{"formula": "TaIrCo₂", "sg": "#123", "case": "neutral tantalum vacancy defect (v_Ta), 32-atom cell", "xc": "GGA-PBEsol", "electronic density of states near the Fermi level (within about 0.4 eV) [states/eV per atom]": 1.087}
{"formula": "NbSSe", "case": "bromine-for-selenium substitution (Br_Se) in a sheet, 14.3% Br", "xc": "RPBE", "remark": "doubtful", "electronic density of states near the Fermi level (within about 0.4 eV) [states/eV per atom]": 0.637}
{"formula": "C14 Laves phase TaCo₂", "case": "iron-for-cobalt substitution (Fe_Co) (site 2 of 2), 12.5% Fe", "xc": "revPBE", "electronic density of states near the Fermi level (within about 0.4 eV) [states/eV per atom]": 1.306, "spin polarisation near the Fermi level [%]": -2.92, "net spin magnetisation per cell [μ_B]": 2.328, "maximum local spin moment [μ_B]": 1.312}
{"formula": "GaAlNP", "sg": "#25", "case": "neutral nitrogen vacancy defect (v_N), 32-atom cell", "xc": "GGA-PBE", "electronic density of states near the Fermi level (within about 0.4 eV) [states/eV per atom]": 0.107}
{"formula": "Ti₃CN₂", "sg": "#164", "case": "molybdenum-for-titanium substitution (Mo_Ti) (next to 6 N), 8.33% Mo", "xc": "GGA-PBE", "electronic density of states near the Fermi level (within about 0.4 eV) [states/eV per atom]": 0.363}
{"formula": "WTaSe₃Te", "sg": "#156", "xc": "DFT-LDA", "remark": "doubtful", "electronic density of states near the Fermi level (within about 0.4 eV) [states/eV per atom]": 0.465}
{"formula": "NaZnH3", "sg": "Pm-3m", "xc": "GGA-PBE", "electronic density of states near the Fermi level (within about 0.4 eV) [states/eV per atom]": 0.065, "modulus of rigidity (Hill average) [GPa]": 26.99, "Hill Young's modulus E_H [GPa]": 68.68, "C11 [GPa]": 75.67, "C12 [GPa]": 37.61, "C44 [GPa]": 34.10}
{"formula": "WSiC₂", "sg": "#160", "xc": "r²SCAN", "electronic density of states near the Fermi level (within about 0.4 eV) [states/eV per atom]": 0.374}
{"formula": "ordered Hf₀.₅Ti₀.₅Si", "sg": "#11", "xc": "r²SCAN", "electronic density of states near the Fermi level (within about 0.4 eV) [states/eV per atom]": 0.331}
{"formula": "hR6-calcium disilicide", "xc": "MS2", "electronic density of states near the Fermi level (within about 0.4 eV) [states/eV per atom]": 0.140}
{"formula": "PdNiSi2", "sg": "P21/m", "case": "Pt substituting for Pd, 1 in 8", "xc": "r2SCAN+rVV10+SOC", "electronic density of states near the Fermi level (within about 0.4 eV) [states/eV per atom]": 0.310}
{"formula": "NbW₂MoSe₈", "sg": "#25", "xc": "rSCAN", "remark": "doubtful", "electronic density of states near the Fermi level (within about 0.4 eV) [states/eV per atom]": 0.268}
{"formula": "Zr₃MoC₄", "sg": "#166", "case": "boron-for-carbon substitution (B_C) (next to 3 Mo and 3 Zr), 25% B", "xc": "GGA-PBEsol", "electronic density of states near the Fermi level (within about 0.4 eV) [states/eV per atom]": 0.261}
{"formula": "TiTaCN", "sg": "#160", "case": "vanadium-for-titanium substitution, 1 in 13", "xc": "r2SCAN+D3(BJ)", "electronic density of states near the Fermi level (within about 0.4 eV) [states/eV per atom]": 0.317}
{"formula": "TaW₂MoSe₈", "sg": "#25", "xc": "optB88-vdW", "electronic density of states near the Fermi level (within about 0.4 eV) [states/eV per atom]": 0.334}
{"formula": "CoNi₃Si₈", "sg": "#47", "xc": "LAK", "electronic density of states near the Fermi level (within about 0.4 eV) [states/eV per atom]": 0.151}